| Crystal | Space group | System | Functional | Remark | Result |
|---|---|---|---|---|---|
| MoP | P-6m2 | (11-20) surface, 6.4 Å film | DFT (r2SCAN) | - | vacuum work function 4.60 eV |
| WGeSi | I4mm | - | SevenNet-0 (machine-learned potential) | - | average volume per atom 14.5 A^3/atom |
| Mo<sub>3</sub>NbS<sub>8</sub> | P-6m2 | - | PBE+D3(BJ) | - | DOS near E<sub>F</sub> (about ±0.4 eV) 0.189 states/eV per atom |
| NiSi2 | Fm-3m | neutral Si vacancy, 24-atom cell, Si-rich | SCAN | doubtful: it includes the strain energy of another functional's geometry | formation enthalpy 0.65 eV |